harmonic transition-state theory on r2SCAN+rVV10//rev-vdW-DF2 run on the reaction SiH3N(CH3)2* → N(CH3)2* + SiH3* on Si-terminated NbSi2(10-12) precovered with 3.9 N(CH3)2 per nm², 1.53 nm² cell (remark: the same calculation in rev-vdW-DF2 missed its lab check on clean surfaces' barriers; an adsorbed state may be short-lived; the layer rearranges into a higher form than its reference, and a lower one may exist; the barrier may be far too high, as the top wasn't joined to the reactant; a lower path, on which other bonds change too, may exist; no saddle, as the path falls straight to the products; may be too fast, as any rise to the separated fragments isn't counted) finished: log10 of the forward rate constant in s⁻¹ (200 °C) = 0.4, log10 of the forward rate constant in s⁻¹ (300 °C) = 1.9, log10 of the forward rate constant in s⁻¹ (400 °C) = 3.0
HSE06 ΔSCF run on HfO2 on (001)-oriented Si, added F atom (bonded to 1 Si at 1.61 Å; 0.9 Å into the amorphous HfO2 from the interface) at a Si dangling bond (backed by three Si) with added F (charge 0; 0.1 Å into the amorphous HfO2 from the interface) in a stack (remark: atoms' shifts narrowly missed their lab check; one small model of the interface) finished: core-level F 1s binding energy (from the valence band maximum of Si, calibrated to one measured line) = 684.94 eV
RPBE//rev-vdW-DF2 run on decomposition of SiCl3I* to SiCl2I* and Cl* on the Sc/Si-terminated (010) surface of ScSi indexed with c < a < b (remark: it probably has a faster way to split; only an estimate, as no saddle converged; a reactant or product has no intact minimum) finished: energy of the transition state relative to the gas-phase reactant = -0.02 eV
HSE run on interstitial H near the interface of HfO2/SiO2 on Si(001), 1.3 Å into the amorphous SiO2 from interface 1, the upper (001) face of Si against SiO2, bonded to 1 Si at charge +1, bonded to 1 Si at charge -1 (remark: one site in one model; its rebonding leaves an atom further out short of a bond; this method missed its lab check) finished: isotropic Si-29 hyperfine coupling of the atom with the most spin (charge state 0) = -225.8 MHz
DD-PBE0 on HSE06 geometries run on diamond (carbon), O-Ge pair (OC–GeC), charge +1, spin 1/2, about Cs symmetry, nucleus: Ge with 1 O at 1.77 Å and 3 C at 1.77 to 1.78 Å, part of the defect, 2.73 Å from the atom with the most spin finished: quadrupole coupling eQVzz/h of ⁷³Ge = -154 MHz, net spin on the atom (in its Voronoi cell) = 0.009 electrons
GGA-PBEsol run on PtAl2 (platinum dialuminide) [Fm-3m], fluorite-type structure, in uniaxial strain normal to (100), lateral lattice held finished: true tensile stress (at 18% tensile strain) = 21.6 GPa, true tensile stress (at 21% tensile strain) = 23.8 GPa, true tensile stress (at 24% tensile strain) = 25.6 GPa
r²SCAN run on BeSe (beryllium selenide) [F-43m], in tension along [100], other stresses relaxed finished: strain energy (at 15% tensile strain) = 128.5 meV/atom, strain energy (at 17.5% tensile strain) = 173.9 meV/atom, strain energy (at 20% tensile strain) = 225.6 meV/atom, strain energy (at 22.5% tensile strain) = 283.1 meV/atom, strain energy (at 25% tensile strain) = 346.0 meV/atom, strain energy (at 27.5% tensile strain) = 414.0 meV/atom
RPBE//r2SCAN+rVV10 run on hydroxylated anatase TiO2(001) with 4.7 terminal OH/nm², reaction OH* + tBuOH → OtBu* + H2O (surface group's replacement), 1.28 nm² cell (remark: not checked against measurements) finished: adsorption energy before reaction (negative if bound) = -0.28 eV, reaction energy (from the separated reactants to the separated products) = 0.15 eV, reaction energy (from the separated reactants to the adsorbed products, before desorption) = 0.58 eV, desorption energy of the gaseous product = -0.43 eV
r2SCAN on HSE06 geometries run on wurtzite GaN [P63mc], K on Ga's site, charge 0, spin 1, about Cs symmetry, nucleus: Ga with 4 N at 1.92 to 1.96 Å, 1.96 Å from the atom with the most spin, mean of 2 alike (remark: the isotropic part lacks core polarization; in a test radical the isotropic part was over 25% off the all-electron value) finished: isotropic ⁶⁹Ga hyperfine coupling a = -40.2 MHz, axial ⁶⁹Ga hyperfine coupling b (A∥ = a + 2b) = -1.44 MHz
RPBE on r2SCAN geometries run on additional beryllium atom in the amorphous Ti42Si8N50 matrix, relaxed from the largest voids, mean over sites (remark: not checked against measurements; a learned potential made the glass) finished: solution energy (against bulk Be) = -0.44 eV
ωB97M-V/SMD//B3LYP-D4 with no outer waters run on the aqueous equilibrium [Sn(C6H4O2)(H2O)2] + C6H4O2²⁻ ⇌ [Sn(C6H4O2)2]²⁻ + 2 H2O, ligand, in any protonation state: catecholate (remark: this method missed its lab check; the method's mean absolute error on like measurements is 9.3 log units) finished: log10 of the binding constant at 25 °C = 20.2, standard Gibbs energy of reaction at 25 °C = -115.4 kJ/mol
HSE run on H-decorated O vacancy near the interface of amorphous Hf0.5Zr0.5O2 on amorphous SiO2, 0.3 Å into the amorphous Hf0.5Zr0.5O2 from interface 1 (remark: one site in one model; a lower structure may be missing; the passivant doesn't stay bonded at the defect; includes a wider rearrangement of the stack; not checked against measurements) finished: binding energy (positive if bound) relative to a free H atom (charge +2 before and after) = 0.22 eV, binding energy (positive if bound) relative to a free H atom (Fermi level at the VBM of amorphous Hf0.5Zr0.5O2) = 5.11 eV
r2SCAN+rVV10 run on clean (111) surface of aluminum, band of the symmetric Al-Mo stretch of Mo bonded to four Al, two Cl and O (mixed with the motion of the slab's own bonds; Mo-Cl stretch of Cl bonded to Mo; one mode per cell) at the reacting site after the step MoO2Cl2 → MoOCl2* + O*, 1.1 nm² cell (remark: the product may have lower forms; less sure, as it couples to atoms that were held) finished: share of the named motion in the band = 47 %
LAK on r2SCAN geometries run on amorphous oxide of Ga and Zn in the atomic ratio 1:2, O atom (bonded to 4 Zn; 3.46 Å from the defect) at an O vacancy (charge +2; the missing O was bonded to 3 Zn; nearest metals Zn at 2.1 Å, Zn at 2.7 Å, Zn at 2.7 Å, Ga at 3.2 Å and Zn at 3.3 Å) (remark: such values missed their lab check; a learned potential made the glass; includes a lasting rearrangement of the glass) finished: quadrupole coupling C_Q of ¹⁷O = 5.58 MHz
r²SCAN run on amorphous InGaZnO_x (In/Ga/Zn molar ratio 3/2/1), O atom (of a hydroxyl; neighbours In at 2.12 Å (which has 6 O), In at 2.26 Å (6 O); H at 0.976 Å; 0.98 Å from the defect) at interstitial H (charge +1; as a hydroxyl; nearest metals Ga at 2.5 Å, In at 2.6 Å, In at 2.7 Å, In at 2.8 Å and In at 2.8 Å) (remark: such values missed their lab check; a learned potential made the glass) finished: quadrupole coupling C_Q of ¹⁷O = -5.76 MHz, field-gradient asymmetry η = 0.35
r²SCAN run on HfZrO4 (hafnium zirconate) [Cmmm], Ce-for-Hf substitution (CeHf) finished: Bader charge of the Ce atom (defect charge 0) = 2.43 e, Bader charge of the Ce atom (defect charge -1) = 2.14 e